## ThNiIn (P31m)
r2SCAN results
lattice parameter along the a axis: 7.328 Å
unit-cell edge length c: 4.148 Å

## Si3CGe2 (Cm)
r2SCAN results
lattice parameter along the a axis: 13.63 Å
b: 3.602 Å
unit-cell edge length c: 8.609 Å

## C11b niobium disilicide, Si-site Ge, 1-in-18 replacement
PBEsol results
lattice parameter along the a axis: 3.262 Å
unit-cell edge length c: 8.219 Å
mean dopant-site bond length (CN = 10): 2.710 Å
per-atom volume change ΔV/V0: 0.557 %

## hafnium zirconate (P-4m2), at a (001) biaxial strain of +2.4%
LDA results
lattice parameter along the a axis: 3.632 Å
unit-cell edge length c: 5.059 Å

## TiMoS3Se (P3m1)
r2SCAN+D3(BJ) results
lattice parameter along the a axis: 3.281 Å
unit-cell edge length c: 12.27 Å

## SnSSe (P3m1), Se-site P (site 1 of 5), doped with 6.67% phosphorus
r2SCAN+D3(BJ) results
lattice parameter along the a axis: 3.730 Å
unit-cell edge length c: 30.53 Å
mean dopant-site bond length (CN = 3): 2.606 Å
per-atom volume change ΔV/V0: -0.307 %

## SnSi2 (P3m1)
PBE results
lattice parameter along the a axis: 4.148 Å
unit-cell edge length c: 10.19 Å
theoretical density: 3.824 g/cm3
average nearest-neighbor distance: 2.490 Å
d_min (non-H atoms only): 2.361 Å

## La2PbS4 (I-42d)
PBE results
lattice parameter along the a axis: 8.834 Å
unit-cell edge length c: 8.775 Å